{"formula": "clean Cu(111) surface", "case": "surface Cu atom (bonded to 9 Cu, and to 2 C of the adsorbate; 0.2 Å above the adsorbate-free surface's top heavy atom) beside the adsorbed product of the step C5H5* → C5H4* + H* (earlier: Cp is adsorbed alone), coverage 1.14 per nm²", "xc": "RPBE ΔSCF on r2SCAN+rVV10 geometries", "remark": "its lab check passed, but had no case like this; the product may have lower forms", "Cu 2p3/2 core-level binding energy relative to EF (calibrated against one experimental peak) [eV]": 932.57, "Cu 2p3/2 core-level shift with respect to the substrate line [eV]": -0.24}